Calculated properties

amorphous SiO2 film surface with an areal OH density of 4.1/nm², trimethylaluminium adsorbed on a full inhibitor layer of bis(dimethylamino)dimethylsilane (bound by SiMe2(NMe2)2 + H* → SiC4H12N* + C2H7N; 2.1 per nm²), cell footprint 1.45 nm² by transition-state theory on rev-vdW-DF2//r²SCAN+rVV10 (remark: not checked against measurements; one patch of a glass that a learned potential made; the slab has a lower form; with estimated vibrations) => Arrhenius activation energy Ea,des for desorption of the intact molecule, T = 250 °C 1.08 eV, log10(k_des/s⁻¹) for molecular desorption at 150 °C 5.9, log10(k_des/s⁻¹) for molecular desorption at 250 °C 8.4, log10(k_des/s⁻¹) for molecular desorption at 350 °C 10.1